First-principles data

compound & symmetry & system & theory & remark & result \\
\hline
Ga2MgSe2STe & P1 & - & PBEsol+D3(BJ) & - & electron effective mass m* 0.18 m0 \\
AgF & P63/mmc & +1.2% biaxial strain in the (0001) plane & MS-B86bl & - & ΔE vs. the undeformed cell 0.098 meV atom⁻¹; average in-plane normal stress (+ tensile, − compressive) 0.351 GPa \\
Cd3Al2Se6 & R3 & - & r²SCAN+D4 & doubtful: it includes the strain energy of another functional's geometry & E_f -0.84 eV per atom \\
Cs2K2OIBr & I4mm & on the lattice of Cs2Rb2OIBr & HSE06 & - & calculated minimum direct band gap 2.446 eV \\
MoTa5 & Cmmm & - & HSE06 & - & K0 213 GPa \\
RuNi3Si8 & Pm-3m & - & r2SCAN & - & mean atomic volume 13.4 Å³/atom \\
CdAlPS & R3m & - & LDA & - & hole conductivity effective mass (directional harmonic mean) 0.330 m0; G_Hill 32.36 GPa; aggregate Young's modulus Y (VRH) 85.44 GPa; elastic stiffness coefficient c11 126.3 GPa; elastic stiffness coefficient c12 54.65 GPa \\
CuIrLa & Imma & - & PBEsol & - & bulk resistivity at room temperature 41.2 micro-ohm cm \\
B4P2AsSb & P-4m2 & -4.5% strain along the [001] axis, no transverse cell relaxation & HSE06 & - & calculated minimum direct band gap 1.257 eV \\
BiZr4Ti4Sb3 & Amm2 & - & r2SCAN & doubtful: the cell and its end members may not have kept one structure & alloy formation enthalpy from the I4/mmm parent compounds TiZrBi and TiZrSb 3.134 meV atom⁻¹ \\
TaRhNi4 & F-43m & -1.5% biaxial strain in the (001) plane & r2SCAN & - & lowest Γ-point phonon frequency excluding acoustic modes (imaginary reported as negative) 119.8 cm^-1 \\
Ca4RuN4 & P-1 & - & Hartree-Fock & doubtful & calculated bandgap 7.67 eV \\
1:2 ordered perovskite barium calcium tantalate & - & +3% shear deformation between [1-100] and [11-20] & HSE06 & - & calculated minimum direct band gap 4.959 eV \\
Al3CuRu2 & P4/mmm & - & PET-OMat-S (machine-learned potential) & - & E_f -0.57 eV per atom \\
GaLi3Ca2 & Cm & - & HSE06 & - & E_f -0.15 eV per atom \\
GaTaSeCl4 & C2 & - & rVV10 & without LO-TO splitting & maximum zone-center phonon frequency (no LO-TO splitting) 346 cm^-1 \\
ordered Cd0.8Hg0.2Se0.2Te0.8 & I-4m2 & - & HISS & - & calculated bandgap 1.39 eV \\
CuNa2CsO2 & I4/mmm & - & PBEsol & - & a 4.627 Å; ρ 4.342 g/cm3; mean NN distance 2.217 Å \\
InGa3AsBi3 & Amm2 & +1% biaxial strain in the (001) plane & r²SCAN+rVV10 & - & ΔE vs. the undeformed cell 1.141 meV atom⁻¹; average in-plane normal stress (+ tensile, − compressive) 0.616 GPa \\
ordered Ga2.5Al0.5NAs2 & P3m1 & - & r2SCAN & - & E_f -0.24 eV per atom \\
Sc2AgAsSe2 & I-4m2 & - & r²SCAN+SOC & - & hole conductivity effective mass (directional harmonic mean) 1.009 m0 \\
Ga2Ag3Dy & P6/mmm & - & HSE06 & - & calculated bandgap 0.00 eV \\
ordered In0.2Al0.8P0.6As0.4 & R3m & at 4.5 gigapascals & PBEsol & - & lowest Γ-point phonon frequency excluding acoustic modes (imaginary reported as negative) 42.21 cm^-1; one-third of the trace of the high-frequency dielectric tensor 9.080; mean long-wavelength refractive index 3.013; ne − no 0.024 \\
Mg4AsPN6 & Cm & - & HSE06 & - & calculated bandgap 4.51 eV \\
NiMo3Nb4 & Pmmm & - & PBEsol+DMFT & - & largest long-lived d-shell local moment in the paramagnetic state 0.185 Bohr magnetons; largest equal-time local magnetic moment of any d shell 1.736 Bohr magnetons; QP mass enhancement 1.213 \\
bismuth oxytelluride (Bi2O2Te) & I4/mmm & +0.8% biaxial strain parallel to (110) & MN12-L & - & density of electronic states g(E) within roughly 0.2 eV on either side of the Fermi level 0.043 states/eV per atom \\
W6B3C & Amm2 & - & MACE-MPA-0 (machine-learned potential) & - & K0 392 GPa \\
BVO4 & I-4 & - & HSE06+BSE & - & exciton binding energy (lowest direct state) 1.717 eV; lowest bright exciton energy 3.232 eV; BSE refractive index at 589 nm 1.985 \\
Y2CN2O2 & P-3m1 & in the Lu2CN2O2 lattice & r2SCAN & - & calculated bandgap 4.51 eV \\
Ti2Se & P63/mmc & -2.4% biaxial strain parallel to (0001) & r2SCAN & without LO-TO splitting & maximum zone-center phonon frequency (no LO-TO splitting) 339 cm^-1 \\
Au7V & Fm-3m & - & HISS & - & calculated bandgap 0.00 eV \\
Ag2AlBS4 & I-4 & - & HSE06 & - & calculated bandgap 3.25 eV \\